First-principles data

formula; space group; theory; computed smallest valence-to-conduction band gap at the same k-point [eV]; measured
orthorhombic HfO2; Pbca, No. 61; PBE0@PBE; 6.566; HfO2 (phase not stated): smallest direct gap 5.9 eV